First-principles data

crystal & symmetry & method & result \\
\hline
HfSn$_{3}$SSe$_{7}$ & P3m1 & r2SCAN+D3(BJ)-ATM+SOC & theoretical min. direct gap 1.252 eV \\
C$_{4}$H$_{10}$Se & P2$_{1}$ & HSE06+D3(BJ) & theoretical min. direct gap 4.767 eV; m$_{h}$* (harmonic average over directions) 3.944 mₑ \\